Calculated properties

Crystal & Case & Theory & Remark & E(0/-1) − E_V, with E_V of In0.5Ga0.5As [eV] \\
\hline
indium vacancy near the Al2O3/In0.5Ga0.5As(110) interface & 2.6 Å from interface 2 on the In0.5Ga0.5As side, lower In0.5Ga0.5As (110) abutting Al2O3, 4×As coordination & TASK & one site in one model; one charge is only metastable; includes a wider rearrangement of the stack; the defect moves or rebonds away from this site; not converged with the cell's size; an unsure charge correction; the same calculation in HSE06 missed its lab check & -1.78 \\